DFT results

When N on O's site with added H near the interface of amorphous SiO2 on amorphous InGaZnO4 (model 2) (3.5 Å into the amorphous InGaZnO4 from interface 2) is calculated with TASK (remark: one site in one model; the glass itself may hold the carrier; the passivant doesn't stay bonded at the defect; includes a wider rearrangement of the stack; an unsure charge correction; its depth differs with its charge; the same calculation in HSE06 missed its lab check), the defect level (+4/0) above EV of a-InGaZnO₄ is 0.12 eV. We ran hybrid DFT (HSE06) on a near-interface Ga vacancy in an a-Al₂O₃/a-InGaZnO₄ stack (z = 2.2 Å into amorphous InGaZnO₄, with z = 0 at interface 1) (remark: one site in one model; a metastable level; the glass itself may hold the carrier; includes a wider rearrangement of the stack; this method missed its lab check) and found that its defect level (+2/+1) above EV of a-InGaZnO₄ is 0.93 eV.